Calculated properties

According to DFT (LDA), anatase TiO2 with 1 Ba for Ti and 2 interstitial H in 16 formula units (lowest arrangement found, stress-free, space group C2, the ideal anatase cell's axes a ≤ b) (remark: the same calculation in PBEsol on the r2SCAN+rVV10 structure missed its lab check) has a high-frequency dielectric constant along a of 6.37, an optical dielectric constant along the b axis of 6.37 and a high-frequency relative permittivity parallel to the c axis of 5.88.

At the rev-vdW-DF2//r2SCAN+rVV10 level, the etch step *W + *Cl → WCl(g) (the W is an adatom, and takes Cl from the terrace) on W(110) whose terrace holds 0.9 Cl atoms per nm² (surface unit cell of 1.13 nm²) (remark: not checked against measurements; a higher saddle may lie on the way) shows an activation energy of 0.55 eV and an energy barrier of the back reaction from the adsorbed products of 0.23 eV.

According to a collision-limit estimate on PBE0-D3(BJ), the gas-phase reaction TaCl4(OiPr) → TaCl3(OiPr) + Cl (remark: not checked against measurements) has a common logarithm of an upper bound on the high-pressure-limit rate constant in s⁻¹ at 200 °C of -24.2, a common logarithm of an upper bound on the high-pressure-limit rate constant in s⁻¹ at 300 °C of -16.9 and a common logarithm of an upper bound on the high-pressure-limit rate constant in s⁻¹ at 400 °C of -11.8.

According to r2SCAN-D4//ωB97X-D3(BJ), the gas-phase dissociative electron attachment e⁻ + ZrCpH3 → ZrCpH2⁻ + H (remark: not checked against measurements) has a thermodynamic threshold (T = 0 K) of 2.25 eV.

At the r2SCAN+rVV10 level, the reaction O-H* + HfCpCl3 → O-Hf(C5H5)Cl2* + HCl (HfCpCl3 = trichloro(cyclopentadienyl)hafnium) on β-Si3N4(0001) surface terminated with 6.0 OH nm⁻² and 6.0 NH nm⁻² (1.50 nm² surface unit cell) (remark: this method missed its lab check on barriers; the slab has a lower form) shows a ΔE‡ relative to the separated reactants of -0.08 eV.

At the DFT-PBEsol level, t-Hf0.5Zr0.5O2:Sb (P42/nmc) with 18.8% Sb on the cation sublattice and 4.69% charge-compensating V_O on the O sublattice (0 GPa, Hf13Zr13Sb6O61 quasirandom supercell, single configuration) (remark: the same calculation in r2SCAN+rVV10 missed its lab check; the tetragonal cell is distorted, and is tetragonal only on average; the cell is held, and may deform if free) shows a direction-averaged clamped-strain static permittivity of 51.9, a minimum principal value of the static relative permittivity tensor at fixed strain of 34.7, an intermediate principal static dielectric constant (strain-clamped) of 42.3 and a largest principal static dielectric constant at fixed strain of 78.8.

At the transition-state theory on optB88-vdW//r2SCAN+rVV10 level, the reaction HfCl4 → HfCl3* + Cl* at a full inhibitor layer of butylphosphonic acid (bound by BuPO3H2 → PC4H10O3* + ½ H2; 5.4 per nm²) on pristine Cu(111) (surface cell area 1.48 nm², p = 10 Pa) (remark: not checked against measurements; from a constrained structure, not a true saddle; the final products' energy is unknown; the inhibitors move aside, over an unknown barrier; the top may be a constrained point on the way into the layer; with estimated vibrations) shows a log10 of the net rate per site in s⁻¹ at 150 °C, for this reaction in the absence of competing ones of -36.0, a log10 of the net rate per site in s⁻¹ at 250 °C, for this reaction in the absence of competing ones of -29.1 and a log10 of the net rate per site in s⁻¹ at 350 °C, for this reaction in the absence of competing ones of -24.3.

At the hybrid DFT (HSE06) level, self-trapped holes (a peroxide at charge +2) in amorphous In2O3 (on atoms within a few Å of an O site at the top of the valence band, originally bonded to In at 2.06 Å, In at 2.10 Å, In at 2.12 Å, Fermi level at the conduction band minimum, against the perfect film) (remark: a learned potential made the glass; not checked against measurements, and a related check on crystals missed; one site in one model; includes a lasting rearrangement of the glass) shows an E_f (q = +2) of 2.04 eV.

According to transition-state theory on r2SCAN+rVV10, the reaction Al-O + CH3OH → Al-OCH3 + H-O of one molecule with one Al-O bond in amorphous phase of Al2O3 (for a single typical 1.91 Å bond, target Al 5-fold coordinated by O, leaving O 4-fold by Al at 91°, 92° and 156° to the bond) (remark: not checked against measurements; a learned potential made the glass; other bonds change too; the search is unsure in glasses with a metal; the attacked bond doesn't fully break; no tunnelling or back reaction) has a lg k at 400 °C (rate constant k in s⁻¹, reactant molecule already beside the bond) of 2.5 and a lg k at 900 °C (rate constant k in s⁻¹, reactant molecule already beside the bond) of 7.1.

According to r2SCAN-D4//ωB97X-D3(BJ), the reaction InH3(AsH3)(g) + e⁻ → InH2(AsH3)⁺(g) + H⁻(g) + e⁻ (remark: not checked against measurements) has a thermodynamic threshold (T = 0 K) of 8.28 eV.

According to RPBE//rev-vdW-DF2, the cleavage of one H atom from adsorbed CH2CCHCC to form CHCCHCC* and H* on the Sc/Si termination of ScSi(010) (axes chosen so that c < a < b) (remark: not checked against measurements) has a reaction energy for separately adsorbed reactants and products of 0.18 eV.

According to transition-state theory on optB88-vdW//r2SCAN+rVV10, tricarbonyl(2,3-dimethylbutadiene)ruthenium adsorbed on a full inhibitor layer of trimethoxy(propyl)silane (bound by Si(nPr)(OMe)3 → SiC5H13O2* + CH3O*; 1.7 per nm²), less one molecule per cell, on bare TiN(100) surface (surface cell area 1.78 nm², p = 10 Pa) (remark: not checked against measurements; with estimated vibrations) has a log10 of the equilibrium fractional coverage by the intact molecule at 250 °C, ignoring reactions of -1.0.

At the r2SCAN+rVV10 level, monolayer GaS on a polar monolayer of CuInP2S6 (√3×√3 on 1×1 cells, rotated by 30°, the polar layer strained to fit) (remark: not checked against measurements) shows an ε_biax(CuInP2S6 layer) of 1.77 %, a magnitude of the electrostatic potential step across a lone CuInP2S6 layer on this lattice of 0.494 V and an ε_biax(GaS layer) of 0.00 %.

According to PBE0-D3(BJ)//ωB97X-D3(BJ), the gas-phase dissociative ionization e⁻ + SiMe2F → SiMeF⁺ + CH3 + 2 e⁻ (remark: not checked against measurements) has a thermodynamic threshold (T = 0 K) of 11.13 eV.

According to LAK on r2SCAN geometries, an O atom (bonded to 4 In; 3.49 Å from the defect) at an O vacancy (charge +2; the missing O was bonded to 3 In and 1 Zn; nearest metals Zn at 1.9 Å, In at 2.3 Å, In at 2.4 Å, In at 2.6 Å and In at 3.4 Å) in amorphous mixed oxide of indium, gallium and zinc in the atomic proportions 3:1:2 (remark: such values missed their lab check; a learned potential made the glass; includes a lasting rearrangement of the glass) has a C_Q(¹⁷O) of -1.13 MHz.

According to DD-PBE0 on HSE06 geometries, Ga(N) in wurtzite gallium mononitride (charge +3, spin 1/2, about Cs symmetry, nucleus: Ga with 3 N at 1.88 to 1.93 Å and 1 Ga at 2.38 Å, 2.38 Å from the atom with the most spin) (remark: this charge is never the stable one) has a nuclear quadrupole coupling constant (NQCC) of gallium-69 of 52.9 MHz and a Voronoi spin population of the atom of 0.109 electrons.

At the r2SCAN+rVV10 level, one Ne atom in hydrogenated amorphous SiCN with 39 atomic percent hydrogen (simulated as Si36N22C28H54) (guest at the saddle point, in the migration bottleneck of one glass model, centred 1.96 Å from the nearest atom before gas insertion, tightest contact Ne to H 2.19 Å) (remark: the glass is a bond-switching model) shows a Bader topological charge of Ne of -0.03 e, a maximum displacement d_max of any glass atom of 0.46 angstrom and a distortion energy of the glass matrix of 0.05 eV.

According to ωB97X-D3(BJ), gaseous HfEtCl (name: chloro(ethyl)hafnium) has a Hirshfeld charge on Hf of 0.40 e, an ethyl ligand charge (Hirshfeld) of -0.17 e and a Hirshfeld charge on Cl of -0.23 e.

According to harmonic transition-state theory on optB88-vdW//rev-vdW-DF2, the reaction RuCp2* → Ru(cyclo[CCHCHCHCH])(Cp)* + H* on Ru(0001) precovered with 1.9 (Cp) per nm² (1.59 nm² surface supercell) (remark: the same calculation in rev-vdW-DF2 missed its lab check on clean surfaces' barriers; any barrier to entering the layer is left out; may be too fast, as any rise to the separated fragments isn't counted) has a log10 γ (reaction probability per gas-phase collision with the surface, no blocking by the layer, 300 °C) of 0.0.

At the LAK on r2SCAN geometries level, an O atom (of a hydroxyl; neighbours Zn at 2.14 Å (which has 4 O), In at 2.20 Å (6 O), In at 2.40 Å (6 O); H at 1.002 Å; 1.0 Å from the defect) at interstitial H (charge -1; as a hydroxyl; nearest metals In at 2.2 Å, Zn at 2.4 Å, Zn at 2.5 Å, In at 2.5 Å and In at 2.9 Å) in amorphous In-Ga-Zn oxide (In:Ga:Zn = 5:1:6) (remark: such values missed their lab check; a learned potential made the glass; metals trap two of the electrons, and in HSE06 such forms are almost never as stable as charge +1; includes a lasting rearrangement of the glass) shows a C_Q(¹⁷O) of -4.49 MHz and an EFG tensor asymmetry of 0.36.

According to hybrid DFT (HSE06), Pt(Ge) in diamond-cubic germanium (space group #227) (spin magnetic moments of 1 and 0 μB in charge states +1 and 0, respectively) (remark: the spin is unsure) has a ΔQ (+1/0) of 2.84 amu^½ Å and a largest shift in atomic position between the relaxed +1 and 0 charge states of 0.11 angstrom.

According to rev-vdW-DF2, the band of the Hf-O stretch of OH bonded to Hf (mixed with the motion of the slab's own bonds; the highest in wavenumber of 3 such; one mode per cell) at the reacting site before the step Hf-O-H* + ZrCl4 → Hf-O-ZrCl3* + HCl (earlier: HfCl4 binds at O-H and loses Cl as HCl, then H2O replaces the grafted group's Cl with OH, releasing HCl (three times)) on α-cristobalite SiO2(101) surface with 4.9 single silanol groups per nm² (1.6 nm² supercell) has an avg. bond length (stretching bonds) of 1.925 angstrom.

At the rev-vdW-DF2 on r2SCAN+rVV10 geometries level, single W atom on freestanding 1T-HfS2 monolayer with two S vacancies at nearest sites on opposite faces (remark: not checked against measurements) shows an energy barrier for passing through the monolayer from the landing site of 1.39 eV.

At the B2GP-PLYP-D3(BJ)//ωB97X-D3(BJ) level, gaseous Rh(SiH3)(CO) (name: carbonyl(silyl)rhodium) (remark: not checked against measurements) shows a vertical IP of 8.38 eV, an adiabatic ionization potential of 8.02 eV, an E(neutral) − E(anion) with both at the neutral equilibrium geometry of 0.69 eV, an adiabatic electron affinity (EA_a) of 1.26 eV and an anion vertical detachment energy of 3.00 eV.